Computed values

Boltzmann equation in PET-MAD, on a structure that the potential relaxed and DFT didn't run on monoclinic Y2O4 in C2/m, temperature: 600 finished: MLIP-BTE fraction of phonon thermal conductivity arising from intermode tunneling at 600 K = 3.97 %, fractional four-phonon scattering rate Γ_4/Γ_tot of heat-carrying phonons at 600 K from the Boltzmann transport equation (BTE) using an ML interatomic potential = 7.2 %, MFP below which phonons contribute 50% of κ_lat at 600 K (ML potential, BTE) = 15.0 nm, κ_lat (a axis, 600 K, MLIP-BTE) = 8.57 W/mK, lattice contribution to the thermal conductivity along b at 600 K (Boltzmann transport, ML interatomic potential) = 8.28 W/mK, c-axis phonon thermal conductivity κ_ph at T = 600 K (Boltzmann transport equation, MLFF) = 6.69 W/mK
Boltzmann equation in PET-MAD, on a structure that the potential relaxed and DFT didn't run on rhombohedral AlSc3O6 in R-3, temperature: 600 finished: MLIP-BTE fraction of phonon thermal conductivity arising from intermode tunneling at 600 K = 16.00 %, fractional four-phonon scattering rate Γ_4/Γ_tot of heat-carrying phonons at 600 K from the Boltzmann transport equation (BTE) using an ML interatomic potential = 5.0 %, MFP below which phonons contribute 50% of κ_lat at 600 K (ML potential, BTE) = 20.9 nm, κ_lat (a axis, 600 K, MLIP-BTE) = 7.97 W/mK, lattice contribution to the thermal conductivity along b at 600 K (Boltzmann transport, ML interatomic potential) = 7.97 W/mK, c-axis phonon thermal conductivity κ_ph at T = 600 K (Boltzmann transport equation, MLFF) = 6.99 W/mK
Boltzmann equation in PET-MAD, on a structure that the potential relaxed and DFT didn't run on rhombohedral Mg3TeO6 in R-3, temperature: 600 finished: MLIP-BTE fraction of phonon thermal conductivity arising from intermode tunneling at 600 K = 21.58 %, fractional four-phonon scattering rate Γ_4/Γ_tot of heat-carrying phonons at 600 K from the Boltzmann transport equation (BTE) using an ML interatomic potential = 11.1 %, MFP below which phonons contribute 50% of κ_lat at 600 K (ML potential, BTE) = 13.8 nm, κ_lat (a axis, 600 K, MLIP-BTE) = 4.09 W/mK, lattice contribution to the thermal conductivity along b at 600 K (Boltzmann transport, ML interatomic potential) = 4.09 W/mK, c-axis phonon thermal conductivity κ_ph at T = 600 K (Boltzmann transport equation, MLFF) = 3.73 W/mK